DFT results

Crystal, Symmetry, Method, Result
AmS₂Tl, No. 166, r2SCAN+rVV10, lightness (L*) 60; colour parameter a* -8; CIE b* 5; colour coordinate C* (CIELAB) 9
(NH₄)₂Zn₂P₆O₁₈·8H₂O, No. 2, r2SCAN+rVV10, Vzz(N) -0.49 ×10²¹ V/m²; N quadrupolar asymmetry parameter ηQ 0.38; magnitude of e²qQ/h at the N site 0.242 MHz; highest ν_NQR(N) 0.204 MHz
C₂RhTa₄, No. 63, DFT (r2SCAN), partial DOS of Ta 5d states at EF per eV and Ta atom 0.51; partial DOS of Rh 4d states at EF per eV and Rh atom 0.68; partial DOS of C 2p states at EF per eV and C atom 0.10
AlS₂Se₃Y₆, No. 12, DFT (r2SCAN), average QTAIM charge of Y 1.67 e; average QTAIM charge of Al -1.92 e; average QTAIM charge of Se -1.56 e; average QTAIM charge of S -1.72 e
RhSi₃Tb, No. 107, DFT (r2SCAN), Drude plasma frequency 4.37 eV; rms band velocity at the Fermi level 6.51 ×10⁵ m/s; interconnect figure of merit ρλ 17.8 ×10⁻¹⁶ Ω m²; min. plasma freq. 3.99 eV; Drude plasma energy (maximum over directions) 4.54 eV; figure of merit ρλ along the optimal transport axis 17.1 ×10⁻¹⁶ Ω m²
BaAu2SnBi, I-4m2, r2SCAN+rVV10, spectral position of the reflectivity minimum 420 nm; dip reflectance 40 %
Hf₂PdRh, No. 12, DFT (r2SCAN), DOS at the Fermi level 0.64 per eV per atom
Cl₁₂Mg₅V, No. 12, r2SCAN+U+rVV10, density-of-states mass md* for holes 13 m0; effective valence band density of states (300 K) 1.2e+21 cm⁻³; separation of the two highest valence bands in the VBM spin channel 0.00 eV
LaP₂Pt₂Sr, No. 194, DFT (r2SCAN), reflectivity (450 nm) 32 %; reflectivity (550 nm) 36 %; reflectivity (633 nm) 41 %; reflectivity (650 nm) 44 %
C₃Ga₃Nb₂V₄, No. 15, DFT (r2SCAN), average atomic basin volume of niobium from Bader analysis 13.5 Å^3; average atomic basin volume of vanadium from Bader analysis 9.4 Å^3; average atomic basin volume of gallium from Bader analysis 17.9 Å^3; average atomic basin volume of carbon from Bader analysis 10.7 Å^3
I₈In₃SnTl₃, No. 166, r2SCAN+rVV10, atomic volume 43.5 A^3/atom
CMgY₂, No. 194, DFT (r2SCAN), volume-normalised absorption cross-section of a small spherical particle in water over 400–700 nm 28 μm²/μm³; volume-normalised absorption cross-section of a small spherical particle in water over 700–1350 nm 8.1 μm²/μm³
Cu5Al2Si, Pbam, DFT (r2SCAN), 3d orbital population per Cu atom (occupied states) 9.7; centroid of the occupied Cu 3d PDOS (EF = 0) -3.99 eV; 3p orbital population per Al atom (occupied states) 2.7; centroid of the occupied Al 3p PDOS (EF = 0) -4.56 eV; 3p orbital population per Si atom (occupied states) 3.2; centroid of the occupied Si 3p PDOS (EF = 0) -4.81 eV
Cl₆Cs₂HSb, No. 8, hybrid DFT (HSE06), theoretical smallest direct gap 4.23 eV; theoretical band gap in the presence of spin-orbit coupling 3.84 eV; theoretical minimum vertical band gap in the presence of SOC 4.15 eV
C₁₀H₁₄CuN₂O₇S₂, No. 2, r2SCAN+rVV10, 2p orbital population per C atom (occupied states) 2.8; barycentre of the filled part of the C 2p band referenced to the valence band edge Ev -5.10 eV; 2p orbital population per O atom (occupied states) 5.0; barycentre of the filled part of the O 2p band referenced to the valence band edge Ev -3.57 eV; 3p orbital population per S atom (occupied states) 2.6; barycentre of the filled part of the S 3p band referenced to the valence band edge Ev -3.79 eV
Sr2InBiAs, P21/m, r2SCAN+rVV10, magnitude of e²qQ/h at the Bi site 825 MHz; highest ν_NQR(Bi) 133 MHz; Vzz(As) 13.3 ×10²¹ V/m²; As quadrupolar asymmetry parameter ηQ 0.16; magnitude of e²qQ/h at the As site 100 MHz; highest ν_NQR(As) 50.3 MHz
MgCoSi2O6, C2/c, r2SCAN+U, hole eff. mass (c direction) 4.5 m0; effective hole mass parallel to b 48 m0
Br₂CDyHo, No. 156, r2SCAN+rVV10, in-plane electron effective mass m*ab 0.34 m0; electron effective mass me* along the c direction 2.4 m0
Cs3SrCr2Cl9, C2, r2SCAN+U+rVV10, nearest-neighbour Cr–Cl distance 2.39 Å; nearest-neighbour Sr–Cl distance 2.77 Å; nearest-neighbour Cs–Cl distance 3.52 Å
Br₆Cs₂CuY, No. 225, r2SCAN+SOC, valence-band spin splitting Δv 0.00 meV; linear spin-splitting coefficient for holes 0.00 eV Å; conduction-band spin splitting 0.00 meV; SOC-induced spin-splitting parameter α (conduction band) 0.00 eV Å
Cd4Be3Si3O12S, P-43n, DFT (r2SCAN), Vzz(Si) 0.32 ×10²¹ V/m²; Si quadrupolar asymmetry parameter ηQ 0.00; Vzz(O) -5.20 ×10²¹ V/m²; O quadrupolar asymmetry parameter ηQ 0.74; magnitude of e²qQ/h at the O site 3.22 MHz; highest ν_NQR(O) 0.889 MHz
Nb₂PtZr₂, No. 139, DFT (r2SCAN), reflectivity (450 nm) 58 %; reflectivity (550 nm) 61 %; reflectivity (633 nm) 66 %; reflectivity (650 nm) 66 %
MgZr2Ir3, P4/mmm, DFT (r2SCAN), volume-normalised absorption cross-section of a small spherical particle in water over 400–700 nm 14 μm²/μm³; volume-normalised absorption cross-section of a small spherical particle in water over 700–1350 nm 5.1 μm²/μm³
CuBe2Cl6, C2/c, r2SCAN+rVV10 shifted to the HSE06 gap, n(589 nm) nearly ⊥ ab 1.70; refractive index for 589 nm light polarised parallel to the b-axis 1.87; index of refraction at 589 nm along a principal axis tilted 6° from a 1.98
SnGe2O6, C2/c, DFT (r2SCAN), Vzz(Sn) -6.35 ×10²¹ V/m²; Sn quadrupolar asymmetry parameter ηQ 0.54; Vzz(Ge) 6.39 ×10²¹ V/m²; Ge quadrupolar asymmetry parameter ηQ 0.47; magnitude of e²qQ/h at the Ge site 30.3 MHz; highest ν_NQR(Ge) 4.95 MHz
Co₄MnY, No. 216, DFT (r2SCAN), unscreened free-carrier plasma energy ħω_p 4.10 eV; energy of the lowest plasmon mode 9.22 eV; −ε1/ε2 at 633 nm 0.25; solar-weighted absorptance of an optically thick sample 37 %; fraction of daylight transmitted by a 10-nm-thick film 21 %; absorptive part ε2 of the interband dielectric function averaged from 800 to 2500 nm 43
TaTe₄W, No. 8, r2SCAN+rVV10, worst-axis ρ0λ 94.9 ×10⁻¹⁶ Ω m²
FeMnV₂, No. 123, DFT (r2SCAN), elastic constant C11 241 GPa; elastic constant C12 47.1 GPa; elastic constant C13 45.9 GPa; elastic constant C33 238 GPa; elastic constant C44 96.2 GPa; elastic constant C66 99.2 GPa
Au₄SbSr, No. 216, DFT (r2SCAN), reflectivity (450 nm) 56 %; reflectivity (550 nm) 46 %; reflectivity (633 nm) 56 %; reflectivity (650 nm) 56 %
CdCu₂Nd₂, No. 127, DFT (r2SCAN), dNN(Cu–Cu) 2.56 Å; nearest-neighbour Nd–Cu distance 2.96 Å; nearest-neighbour Cu–Cd distance 3.09 Å
Cs4Ca3Cl10, I4/mmm, r2SCAN+rVV10, average atomic basin volume of cesium from Bader analysis 39.1 Å^3; average atomic basin volume of calcium from Bader analysis 12.6 Å^3; average atomic basin volume of chlorine from Bader analysis 34.6 Å^3
MnGa2PuO8, Cmmm, DFT (r2SCAN), magnetisation μ0M 0.45 T